Simulation summary

At the DFT-r2SCAN level, AlMo (P4/nmm) shows a formation energy from the elements of -0.25 eV atom⁻¹.